Calculated properties

Crystal  Case  Functional  Remark  Result
[Pt(C₂H₃N₃)(OH)₄(H₂O)] in aqueous solution  octahedral, singlet, ligand bound by 1 ring N, protonated at ring N; ligand, in any protonation state: 1,2,4-triazole  B3LYP-D4/C-PCM with no outer waters  -  highest ν_harm 3768 1/cm
2H-CdSe (P6₃mc) doped with Al at 6.25% of the Cd sites (1.1×10²¹ Al per cm³)  periodically repeated neutral impurity, at the pure host's r2SCAN+rVV10 lattice constants, SOC not included  TASK on r2SCAN geometries  the same calculation in HSE06 missed its lab check  theoretical change in E_g on adding as many electrons to the undoped host in jellium -0.087 eV; increase in the absorption threshold energy on adding the same number of electrons to the undoped host in jellium 1.340 eV; optical mass m_opt with the donors replaced by host atoms and jellium at the same free-electron count 0.468 m_e; bare plasma energy of the jellium-doped host at the same electron density 1.80 eV
hexagonal La₂O₃(0001) hydroxylated to 10.0 OH groups/nm²  O atom (in C2H3O2; bonded to C, and to 2 La of the surface; accepting an H bond from O) of the adsorbed product of the step OH* + AcOH → OAc* + H2O, coverage 0.83 × 10¹⁴ cm⁻²  r2SCAN ΔSCF on r2SCAN+rVV10 geometries  its lab check passed, but had no case like this; one of several forms of this termination; the surface is metastable, as it has a lower form; the substrate's O line converged slowly; the product may have lower forms; a little less sure, as it converged slowly  XPS chemical shift of O 1s from the substrate component 3.56 eV; relaxation contribution to the O 1s chemical shift with respect to the substrate peak 1.40 eV
(101) surface of α-cristobalite SiO₂ with 4.9 Q³ silanols/nm²  band of the symmetric Al-C stretch of CH3 bonded to Al (the lower in wavenumber of 2 such; one mode per cell) at the reacting site after the step O-SiMe3* + Al2Me6 → O-Al2Me5* + SiMe4 (earlier: SiMe3(NMe2) binds at O-H and loses NMe2 as HNMe2), 1.6 nm² surface cell  r2SCAN+rVV10  the product may have lower forms; less sure, as it couples to atoms that were held  relative weight of the specified vibration in the band 77 %